Computed values

Formula	Space group	Theory	Result
tetragonal Ti2FeNiPt2Ga2	#115	r²SCAN	mean Bader basin volume (Ti) 9.3 Å³; mean Bader basin volume (Fe) 13.0 Å³; mean Bader basin volume (Ni) 13.3 Å³; mean Bader basin volume (Pt) 21.0 Å³; mean Bader basin volume (Ga) 12.5 Å³
SnBiAs2	R-3m	r2SCAN+rVV10	mean Bader basin volume (Sn) 21.9 Å³; mean Bader basin volume (Bi) 25.9 Å³; mean Bader basin volume (As) 25.9 Å³
orthorhombic TaNi2Pt5	#55	r²SCAN	mean Bader basin volume (Ta) 11.5 Å³; mean Bader basin volume (Ni) 10.5 Å³; mean Bader basin volume (Pt) 16.6 Å³
Na3FeS3	P21/c	r²SCAN	mean Bader basin volume (Na) 9.8 Å³; mean Bader basin volume (Fe) 11.6 Å³; mean Bader basin volume (S) 37.3 Å³
rhombohedral Ba2IrPdGa6	#166	r²SCAN	mean Bader basin volume (Ba) 27.9 Å³; mean Bader basin volume (Ir) 25.3 Å³; mean Bader basin volume (Pd) 24.4 Å³; mean Bader basin volume (Ga) 19.7 Å³
orthorhombic NaTl	#63	r²SCAN	mean Bader basin volume (Na) 11.8 Å³; mean Bader basin volume (Tl) 47.1 Å³
InSb3Se6	P21/m	r2SCAN+rVV10	mean Bader basin volume (In) 16.6 Å³; mean Bader basin volume (Sb) 24.8 Å³; mean Bader basin volume (Se) 30.7 Å³
orthorhombic RbCe2S6	#71	r2SCAN+rVV10	mean Bader basin volume (Rb) 27.2 Å³; mean Bader basin volume (Ce) 18.4 Å³; mean Bader basin volume (S) 27.9 Å³
rhombohedral Sr2Rh5Zn12	#166	r²SCAN	mean Bader basin volume (Sr) 18.5 Å³; mean Bader basin volume (Rh) 17.7 Å³; mean Bader basin volume (Zn) 15.7 Å³
monoclinic Rb2AcNp2O7	#4	r2SCAN+U	mean Bader basin volume (Rb) 27.1 Å³; mean Bader basin volume (Ac) 21.2 Å³; mean Bader basin volume (Np) 16.2 Å³; mean Bader basin volume (O) 15.9 Å³
tetragonal Hf2CuAu	#99	r²SCAN	mean Bader basin volume (Hf) 16.7 Å³; mean Bader basin volume (Cu) 15.4 Å³; mean Bader basin volume (Au) 22.3 Å³
orthorhombic Pt2O3	#65	r²SCAN	mean Bader basin volume (Pt) 14.9 Å³; mean Bader basin volume (O) 9.7 Å³
hexagonal Zr2ZnAl3	#194	r²SCAN	mean Bader basin volume (Zr) 17.2 Å³; mean Bader basin volume (Zn) 19.6 Å³; mean Bader basin volume (Al) 16.6 Å³
HfFePtAl	F-43m	r²SCAN	mean Bader basin volume (Hf) 12.4 Å³; mean Bader basin volume (Fe) 15.2 Å³; mean Bader basin volume (Pt) 25.7 Å³; mean Bader basin volume (Al) 7.7 Å³
ScMo2Al	P4mm	r²SCAN	mean Bader basin volume (Sc) 11.4 Å³; mean Bader basin volume (Mo) 19.8 Å³; mean Bader basin volume (Al) 16.9 Å³
Pd6PtIn2	Fmmm	r²SCAN	mean Bader basin volume (Pd) 16.2 Å³; mean Bader basin volume (Pt) 18.2 Å³; mean Bader basin volume (In) 14.3 Å³
monoclinic Li4Ni3Co3Sn2O16	#8	r2SCAN+U	mean Bader basin volume (Li) 2.8 Å³; mean Bader basin volume (Ni) 7.3 Å³; mean Bader basin volume (Co) 7.1 Å³; mean Bader basin volume (Sn) 10.1 Å³; mean Bader basin volume (O) 12.1 Å³
Sr3Al2Sn3	Cmcm	r²SCAN	mean Bader basin volume (Sr) 21.9 Å³; mean Bader basin volume (Al) 19.7 Å³; mean Bader basin volume (Sn) 44.3 Å³
stannite Cu2CdGeTe4	-	r2SCAN+rVV10	mean Bader basin volume (Cu) 16.9 Å³; mean Bader basin volume (Cd) 24.0 Å³; mean Bader basin volume (Ge) 21.2 Å³; mean Bader basin volume (Te) 36.6 Å³
Ti5Ga2P2	Cmce	r²SCAN	mean Bader basin volume (Ti) 10.9 Å³; mean Bader basin volume (Ga) 23.1 Å³; mean Bader basin volume (P) 19.2 Å³
monoclinic Ti2O3	#9	r2SCAN+U	mean Bader basin volume (Ti) 8.5 Å³; mean Bader basin volume (O) 13.4 Å³
triclinic NaClO4·2H2O	#2	r2SCAN+rVV10	mean Bader basin volume (Na) 8.1 Å³; mean Bader basin volume (H) 2.1 Å³; mean Bader basin volume (Cl) 5.4 Å³; mean Bader basin volume (O) 17.3 Å³
orthorhombic Cu2SnP	#59	r²SCAN	mean Bader basin volume (Cu) 12.4 Å³; mean Bader basin volume (Sn) 22.2 Å³; mean Bader basin volume (P) 18.1 Å³
triclinic C24H26N6O4	#2	r2SCAN+rVV10	mean Bader basin volume (C) 8.9 Å³; mean Bader basin volume (H) 5.7 Å³; mean Bader basin volume (O) 17.8 Å³; mean Bader basin volume (N) 13.3 Å³